DFT results

We ran detailed balance with unit sticking on r²SCAN+rVV10//rev-vdW-DF2 on MoH2Cp2 adsorbed on Mo/N-terminated β-Mo2N(001) (remark: the same calculation in rev-vdW-DF2 missed its lab check on binding energies) and found that its log10 of the desorption rate constant in s⁻¹ (200 °C) is -27.6, its log10 of the desorption rate constant in s⁻¹ (300 °C) is -19.5 and its log10 of the desorption rate constant in s⁻¹ (400 °C) is -13.9. When Al(CH3CH(CH2)CH3)2I adsorbed on the Al-terminated Al3Ta(110) surface is calculated with detailed balance with unit sticking on r²SCAN+rVV10//rev-vdW-DF2 (remark: the same calculation in rev-vdW-DF2 missed its lab check on binding energies; some starts fell apart, so it may be short-lived), the log10 of the desorption rate constant in s⁻¹ (200 °C) is 0.2, the log10 of the desorption rate constant in s⁻¹ (300 °C) is 3.4 and the log10 of the desorption rate constant in s⁻¹ (400 °C) is 5.7. When AlHI2 adsorbed on Al/Rh-terminated RhAl(110) is calculated with detailed balance with unit sticking on optB88-vdW//rev-vdW-DF2 (remark: the same calculation in rev-vdW-DF2 missed its lab check on binding energies; a bond is so stretched that an adsorbate may be little more than its pieces; some starts fell apart, so it may be short-lived), the log10 of the desorption rate constant in s⁻¹ (200 °C) is -13.5, the log10 of the desorption rate constant in s⁻¹ (300 °C) is -8.3 and the log10 of the desorption rate constant in s⁻¹ (400 °C) is -4.6. When IrCl(CO)3(ads) on IrAl(110) with Al/Ir termination is calculated with detailed balance with unit sticking on optB88-vdW//rev-vdW-DF2 (remark: the same calculation in rev-vdW-DF2 missed its lab check on binding energies; some starts fell apart, so it may be short-lived), the log10 of the desorption rate constant in s⁻¹ (200 °C) is -11.6, the log10 of the desorption rate constant in s⁻¹ (300 °C) is -6.3 and the log10 of the desorption rate constant in s⁻¹ (400 °C) is -2.6. When NO adsorbed on Si-terminated C54-TiSi2(111) is calculated with detailed balance with unit sticking on RPBE//rev-vdW-DF2 (remark: the same calculation in rev-vdW-DF2 missed its lab check on binding energies), the log10 of the desorption rate constant in s⁻¹ (200 °C) is -0.2, the log10 of the desorption rate constant in s⁻¹ (300 °C) is 2.8 and the log10 of the desorption rate constant in s⁻¹ (400 °C) is 4.9. When the CH3C(CH2)NH2 adsorbate on Rh(111) is calculated with detailed balance with unit sticking on optB88-vdW//rev-vdW-DF2 (remark: the same calculation in rev-vdW-DF2 missed its lab check on binding energies), the log10 of the desorption rate constant in s⁻¹ (200 °C) is -0.7, the log10 of the desorption rate constant in s⁻¹ (300 °C) is 2.6 and the log10 of the desorption rate constant in s⁻¹ (400 °C) is 4.8. When the Al(CH3)3 adsorbate on Mo(321) is calculated with detailed balance with unit sticking on optB88-vdW//rev-vdW-DF2 (remark: the same calculation in rev-vdW-DF2 missed its lab check on binding energies; some starts fell apart, so it may be short-lived), the log10 of the desorption rate constant in s⁻¹ (200 °C) is -6.7, the log10 of the desorption rate constant in s⁻¹ (300 °C) is -2.4 and the log10 of the desorption rate constant in s⁻¹ (400 °C) is 0.6. We ran detailed balance with unit sticking on RPBE//rev-vdW-DF2 on HN(CH3)2 adsorbed on Si-terminated t-WSi2(112) (remark: the same calculation in rev-vdW-DF2 missed its lab check on binding energies) and found that its log10 of the desorption rate constant in s⁻¹ (200 °C) is 10.6, its log10 of the desorption rate constant in s⁻¹ (300 °C) is 11.6 and its log10 of the desorption rate constant in s⁻¹ (400 °C) is 12.4. We ran detailed balance with unit sticking on r²SCAN+rVV10//rev-vdW-DF2 on CH3Cl adsorbate on CoSi2(111), Si-terminated (remark: the same calculation in rev-vdW-DF2 missed its lab check on binding energies) and found that its log10 of the desorption rate constant in s⁻¹ (200 °C) is 11.6, its log10 of the desorption rate constant in s⁻¹ (300 °C) is 11.9 and its log10 of the desorption rate constant in s⁻¹ (400 °C) is 12.1. We ran detailed balance with unit sticking on r²SCAN+rVV10//rev-vdW-DF2 on SiH3Cl on the Ru/Si-terminated CsCl-type RuSi(110) surface (remark: the same calculation in rev-vdW-DF2 missed its lab check on binding energies; some starts fell apart, so it may be short-lived) and found that its log10 of the desorption rate constant in s⁻¹ (200 °C) is -3.4, its log10 of the desorption rate constant in s⁻¹ (300 °C) is 0.0 and its log10 of the desorption rate constant in s⁻¹ (400 °C) is 2.4. We ran detailed balance with unit sticking on RPBE//rev-vdW-DF2 on AlH2Cp adsorbed on Al/Co-terminated CoAl(110) (remark: the same calculation in rev-vdW-DF2 missed its lab check on binding energies) and found that its log10 of the desorption rate constant in s⁻¹ (200 °C) is -4.9, its log10 of the desorption rate constant in s⁻¹ (300 °C) is -0.7 and its log10 of the desorption rate constant in s⁻¹ (400 °C) is 2.2. When the Zn(C2H5)Cl adsorbate on Ir(111) is calculated with detailed balance with unit sticking on optB88-vdW//rev-vdW-DF2 (remark: the same calculation in rev-vdW-DF2 missed its lab check on binding energies; a bond is so stretched that an adsorbate may be little more than its pieces; some starts fell apart, so it may be short-lived), the log10 of the desorption rate constant in s⁻¹ (200 °C) is -1.1, the log10 of the desorption rate constant in s⁻¹ (300 °C) is 1.8 and the log10 of the desorption rate constant in s⁻¹ (400 °C) is 3.8. When SiH3Cl/MoSi2(110) (tetragonal phase, Mo/Si-terminated) is calculated with detailed balance with unit sticking on r²SCAN+rVV10//rev-vdW-DF2 (remark: the same calculation in rev-vdW-DF2 missed its lab check on binding energies), the log10 of the desorption rate constant in s⁻¹ (200 °C) is -0.6, the log10 of the desorption rate constant in s⁻¹ (300 °C) is 2.4 and the log10 of the desorption rate constant in s⁻¹ (400 °C) is 4.4. We ran detailed balance with unit sticking on RPBE//rev-vdW-DF2 on CH3I adsorbed on Ru(0001) (remark: the same calculation in rev-vdW-DF2 missed its lab check on binding energies) and found that its log10 of the desorption rate constant in s⁻¹ (200 °C) is 10.8, its log10 of the desorption rate constant in s⁻¹ (300 °C) is 11.5 and its log10 of the desorption rate constant in s⁻¹ (400 °C) is 12.0. When cyclo[C(CH3)(SiH3)CHCHCHCH] adsorbed on Sc/Si-terminated ScSi(010) (axes c < a < b) is calculated with detailed balance with unit sticking on r²SCAN+rVV10//rev-vdW-DF2 (remark: the same calculation in rev-vdW-DF2 missed its lab check on binding energies; the program warned about an electronic state), the log10 of the desorption rate constant in s⁻¹ (200 °C) is -5.3, the log10 of the desorption rate constant in s⁻¹ (300 °C) is -1.2 and the log10 of the desorption rate constant in s⁻¹ (400 °C) is 1.7. We ran detailed balance with unit sticking on r²SCAN+rVV10//rev-vdW-DF2 on SiH3N(CH3)2 adsorbed on Si-terminated PtSi(011) (axes b < a < c) (remark: the same calculation in rev-vdW-DF2 missed its lab check on binding energies) and found that its log10 of the desorption rate constant in s⁻¹ (200 °C) is 1.7, its log10 of the desorption rate constant in s⁻¹ (300 °C) is 4.5 and its log10 of the desorption rate constant in s⁻¹ (400 °C) is 6.4. We ran detailed balance with unit sticking on r²SCAN+rVV10//rev-vdW-DF2 on SiF2I2 adsorbed on Si-terminated IrSi(011) (axes b < a < c) (remark: the same calculation in rev-vdW-DF2 missed its lab check on binding energies) and found that its log10 of the desorption rate constant in s⁻¹ (200 °C) is 10.0, its log10 of the desorption rate constant in s⁻¹ (300 °C) is 11.1 and its log10 of the desorption rate constant in s⁻¹ (400 °C) is 11.9. When the cyclic fragment cyclo[CH(CH2CH3)CH2CH2CH2CH2] on Ni-terminated δ-Ni2Si(100), indexed with b < a < c is calculated with detailed balance with unit sticking on optB88-vdW//rev-vdW-DF2 (remark: the same calculation in rev-vdW-DF2 missed its lab check on binding energies), the log10 of the desorption rate constant in s⁻¹ (200 °C) is 6.6, the log10 of the desorption rate constant in s⁻¹ (300 °C) is 8.4 and the log10 of the desorption rate constant in s⁻¹ (400 °C) is 9.6. When fluorine adatom on the (111) face of NiSi with both nickel and silicon in the terminating layer is calculated with detailed balance with unit sticking on rev-vdW-DF2 (remark: this method missed its lab check on binding energies), the log10 of the desorption rate constant in s⁻¹ (200 °C) is -45.0, the log10 of the desorption rate constant in s⁻¹ (300 °C) is -34.6 and the log10 of the desorption rate constant in s⁻¹ (400 °C) is -27.3. We ran detailed balance with unit sticking on optB88-vdW//rev-vdW-DF2 on the CH3C(CH2)NH2 adsorbate on Co(0001) (remark: the same calculation in rev-vdW-DF2 missed its lab check on binding energies) and found that its log10 of the desorption rate constant in s⁻¹ (200 °C) is 3.6, its log10 of the desorption rate constant in s⁻¹ (300 °C) is 6.2 and its log10 of the desorption rate constant in s⁻¹ (400 °C) is 8.0. We ran detailed balance with unit sticking on r²SCAN+rVV10//rev-vdW-DF2 on I2 on the γ-TiAl(110) surface terminated by Al (remark: the same calculation in rev-vdW-DF2 missed its lab check on binding energies; the slab's lower magnetic state isn't used) and found that its log10 of the desorption rate constant in s⁻¹ (200 °C) is 1.9, its log10 of the desorption rate constant in s⁻¹ (300 °C) is 4.2 and its log10 of the desorption rate constant in s⁻¹ (400 °C) is 5.8. When PH3 adsorbate on NiSi2(111), Si-terminated is calculated with detailed balance with unit sticking on r²SCAN+rVV10//rev-vdW-DF2 (remark: the same calculation in rev-vdW-DF2 missed its lab check on binding energies), the log10 of the desorption rate constant in s⁻¹ (200 °C) is 10.4, the log10 of the desorption rate constant in s⁻¹ (300 °C) is 11.2 and the log10 of the desorption rate constant in s⁻¹ (400 °C) is 11.7. We ran detailed balance with unit sticking on r²SCAN+rVV10//rev-vdW-DF2 on Al(C2H5)Cl2 adsorbate on RuAl(100), Al-terminated (remark: the same calculation in rev-vdW-DF2 missed its lab check on binding energies) and found that its log10 of the desorption rate constant in s⁻¹ (200 °C) is -6.6, its log10 of the desorption rate constant in s⁻¹ (300 °C) is -2.3 and its log10 of the desorption rate constant in s⁻¹ (400 °C) is 0.6. When Al(CH3CH(CH2)CH3)2(CH2CHCH2) adsorbed on Al/Ni-terminated NiAl(110) is calculated with detailed balance with unit sticking on rev-vdW-DF2 (remark: this method missed its lab check on binding energies; some starts fell apart, so it may be short-lived), the log10 of the desorption rate constant in s⁻¹ (200 °C) is 2.4, the log10 of the desorption rate constant in s⁻¹ (300 °C) is 5.3 and the log10 of the desorption rate constant in s⁻¹ (400 °C) is 7.3. We ran detailed balance with unit sticking on r²SCAN+rVV10//rev-vdW-DF2 on CH3OH adsorbate on NbSi2(10-12), Si-terminated (remark: the same calculation in rev-vdW-DF2 missed its lab check on binding energies) and found that its log10 of the desorption rate constant in s⁻¹ (200 °C) is 9.6, its log10 of the desorption rate constant in s⁻¹ (300 °C) is 10.6 and its log10 of the desorption rate constant in s⁻¹ (400 °C) is 11.4. When CH3(ads) on Al3Sc(111) with Al/Sc termination is calculated with detailed balance with unit sticking on r²SCAN+rVV10//rev-vdW-DF2 (remark: the same calculation in rev-vdW-DF2 missed its lab check on binding energies), the log10 of the desorption rate constant in s⁻¹ (200 °C) is -4.6, the log10 of the desorption rate constant in s⁻¹ (300 °C) is -1.0 and the log10 of the desorption rate constant in s⁻¹ (400 °C) is 1.6. When the CH3C(O)CHCO adsorbate on Cu(111) is calculated with detailed balance with unit sticking on optB88-vdW//rev-vdW-DF2 (remark: the same calculation in rev-vdW-DF2 missed its lab check on binding energies), the log10 of the desorption rate constant in s⁻¹ (200 °C) is 8.1, the log10 of the desorption rate constant in s⁻¹ (300 °C) is 9.8 and the log10 of the desorption rate constant in s⁻¹ (400 °C) is 11.0. We ran detailed balance with unit sticking on rev-vdW-DF2 on the cyclic surface species cyclo[CH(SiI3)CHCHCHCH] on the mixed cobalt/silicon-terminated CoSi(100) face (remark: this method missed its lab check on binding energies) and found that its log10 of the desorption rate constant in s⁻¹ (200 °C) is -4.7, its log10 of the desorption rate constant in s⁻¹ (300 °C) is -0.5 and its log10 of the desorption rate constant in s⁻¹ (400 °C) is 2.4. We ran detailed balance with unit sticking on r²SCAN+rVV10//rev-vdW-DF2 on CO(ads) on Al-terminated CuAl2(001), θ phase (remark: the same calculation in rev-vdW-DF2 missed its lab check on binding energies) and found that its log10 of the desorption rate constant in s⁻¹ (200 °C) is 8.7, its log10 of the desorption rate constant in s⁻¹ (300 °C) is 10.1 and its log10 of the desorption rate constant in s⁻¹ (400 °C) is 11.1. We ran detailed balance with unit sticking on optB88-vdW//rev-vdW-DF2 on the CH3Br/TiSi(210) adsorption system (Si-terminated surface, crystal axes chosen so that b < c < a) (remark: the same calculation in rev-vdW-DF2 missed its lab check on binding energies) and found that its log10 of the desorption rate constant in s⁻¹ (200 °C) is 6.9, its log10 of the desorption rate constant in s⁻¹ (300 °C) is 8.3 and its log10 of the desorption rate constant in s⁻¹ (400 °C) is 9.2. We ran detailed balance with unit sticking on RPBE//rev-vdW-DF2 on MoOI4 adsorbate on Mo3Si(110), Si-terminated (remark: the same calculation in rev-vdW-DF2 missed its lab check on binding energies) and found that its log10 of the desorption rate constant in s⁻¹ (200 °C) is -3.9, its log10 of the desorption rate constant in s⁻¹ (300 °C) is 0.0 and its log10 of the desorption rate constant in s⁻¹ (400 °C) is 2.7. We ran detailed balance with unit sticking on RPBE//rev-vdW-DF2 on AlH3(N(CH3)3) adsorbed on Al-terminated Al3Ti(110) (remark: the same calculation in rev-vdW-DF2 missed its lab check on binding energies) and found that its log10 of the desorption rate constant in s⁻¹ (200 °C) is 11.6, its log10 of the desorption rate constant in s⁻¹ (300 °C) is 12.6 and its log10 of the desorption rate constant in s⁻¹ (400 °C) is 13.3.